Ru(dmbd)(CO) adsorbed on Ru(10-11), dmbd: 2,3-dimethylbutadiene
functional: RPBE//rev-vdW-DF2
remark: the same calculation in rev-vdW-DF2 missed its lab check
formation energy taking Ru(s), CH$_{4}$(g), H$_{2}$O(g) and H$_{2}$(g) as the reference states: 7.43 eV

cyclo[C(CH2)CHCHCHCHCH] adsorbed on Mo(110) precovered with 9.1 O per nm², 1.75 nm² cell
functional: rev-vdW-DF2
remark: this method missed its lab check on clean surfaces
energy of formation from CH$_{4}$(g) and H$_{2}$(g): 5.56 eV

N on O's site in amorphous InGaZnO4 of low density (5.24 g/cm³), at an O site originally bonded to Zn at 2.02 Å, Zn at 2.04 Å, In at 2.22 Å, In at 2.23 Å, Fermi level at the conduction band minimum, against ½N2 and ½O2
functional: r²SCAN
remark: a learned potential made the glass; not checked against measurements, and a related check on crystals missed; one site in one model
ΔE$_{f}$ (charge -1): 3.82 eV

BCl$_{2}$ on the (211) surface of rhodium
functional: r²SCAN+rVV10//rev-vdW-DF2
remark: the same calculation in rev-vdW-DF2 missed its lab check; some starts fell apart, so it may be short-lived; the slab's lower magnetic state isn't used
ΔE$_{f}$ (vs. HCl(g), BH$_{3}$(g), H$_{2}$(g)): -3.84 eV